Crystal, Space group, System, Method, Remark, Substitutional energy [eV]
A15 Nb3Al, Pm-3n, "Pb substituting for Al, 1 in 8", OFR2, doubtful: it includes the strain energy of another functional's geometry, 1.02
Nb10 Ti1, C2/m, "Mo substitutional on Nb (MoNb) (site 1 of 5), 1 in 30", r²SCAN+rVV10, -, -0.23
S1 Sc4 Te5, P-1, "Se substitutional on Te (SeTe) (site 1 of 3), 1 in 15", hybrid DFT (HSE06), doubtful: it includes the strain energy of another functional's geometry, -0.70
Ca3 Ir4 Si4, I-42m, "Co substitutional on Ir (CoIr), 1 in 12", hybrid DFT (HSE06), -, 1.74
kesterite Cu2ZnGeS4, -, "Mn substitutional on Zn (MnZn), 1 in 5", r²SCAN+rVV10, doubtful: it includes the strain energy of another functional's geometry, -0.25
La6BiO12, R-3, "F substituting for O (next to 1 Bi), 1 in 24", DFT (PBEsol), -, -3.05
Ca1 Pt3 Sc2, P4/mmm, "Ag substitutional on Pt (AgPt) (14-fold site), 1 in 12", PET-OMat-S (machine-learned potential), -, 1.61
hexagonal Ga2S3, -, "As substitutional on Ga (AsGa) (site 1 of 2), 1 in 12", PBEsol+D3(BJ), doubtful: it includes the strain energy of another functional's geometry, 2.23
La1 Sc3 Zn4, P4/mmm, "Mg substitutional on Sc (MgSc) (site 2 of 3), 1 in 12", PET-OMat-S (machine-learned potential), -, 0.14
Ga1 In1 P2, P1, "Fe substitutional on Ga (FeGa) (site 1 of 2), 1 in 8", DFT (r2SCAN), -, 1.51
In1 Mg2 Ru1, P6_3/mmc, "Cd substitutional on In (CdIn), 1 in 8", DFT (r2SCAN), -, 0.67
Pb4 Se4 Sn1 Te1, Cm, "Sb substitutional on Pb (SbPb) (site 2 of 4), 1 in 12", hybrid DFT (HSE06), doubtful: it includes the strain energy of another functional's geometry, 1.69
Ru3 Sn7, Im-3m, "Os substitutional on Ru (OsRu), 1 in 12", DFT (r2SCAN), -, 0.73
Cu2 S3 Si1, Cmc2_1, "Bi substitutional on Si (BiSi), 1 in 6", SevenNet-l3i5+D3(BJ) (machine-learned potential), -, 1.88
Ge1 S1 Se7 Sn3, Cm, "Te substitutional on Se (TeSe) (site 6 of 7), 1 in 21", MACE-MPA-0+D3(BJ) (machine-learned potential), -, 0.53
Ba3LaSn2O9, P-3m1, "Ga substituting for Sn, 1 in 4", DFT (r2SCAN), -, 1.90